Calculated properties

NbTlBa2O6 (#12); revTPSS (remark: doubtful: it includes the strain energy of another functional's geometry); relative energy E_rel (reference: I4/m structure): 0.10 meV/atom